DFT results

We ran r2SCAN on Ru2AgCu3 (Amm2) and found that its a-axis lattice constant is 4.459 angstrom, its unit-cell parameter b is 2.505 angstrom, its lattice constant c is 14.38 angstrom, its mass density is 10.35 g/cc, its average nearest-neighbour interatomic distance is 2.505 angstrom and its minimum first-shell coordination distance d_min of Cu is 2.505 angstrom.
Measurements on unstrained GaCuO2 (R-3m) find a density of 6.034 g/cm³ (X-ray). We ran PBEsol on 2H-GaCuO2 (under uniaxial strain of -1% in the [0001] direction) and found that its a-axis lattice constant is 2.984 angstrom, its lattice constant c is 11.32 angstrom, its mass density is 6.291 g/cc, its average nearest-neighbour interatomic distance is 1.871 angstrom, its minimum first-shell coordination distance d_min of O is 1.832 angstrom and its largest O–ligand distance in the first coordination shell is 1.990 angstrom.